ωB97X-D3(BJ) predicts that the transition state of the gas-phase ligand exchange Ru(acac)3 + BH3 → RuH(acac)2 + BH2OC(CH3)(CHC(CH3)(O)) (doublet path, step 2 of 2; acac: acetylacetonate) has a net spin population on the first reactant fragment of 0.91.

ωB97X-D3(BJ) predicts that the transition state of the gas-phase ligand exchange Cu(dmap)2 + Al(CH3)3 → Cu(dmap)(CH3) + Al(dmap)(CH3)2 (doublet path; dmap: 1-dimethylamino-2-propoxide) has a net spin population on the first reactant fragment of 0.84.